Computed values

| Compound | Symmetry | System | Functional | Remark | Conduction band minimum below the vacuum level [eV] |
|---|---|---|---|---|---|
| ordered Sn0.5Ge0.5O2 | - | film, in (100) orientation,, t_film ≈ 10 Å, surface ∥ parent {110}_tet | LDA | - | 7.45 |
| 3R-WS2 | R3m, No. 160 | two-dimensional (2D) nanosheet, N = 2 layers | vdW-DF-cx | doubtful | 3.97 |
| zinc-blende BP | F-43m | (110) surface, 14.4 Å film | HSE | - | 4.89 |
| InGaSeTe | P3m1, No. 156 | two-dimensional (2D) nanosheet, 1 monolayer | HSE | doubtful | 3.35 |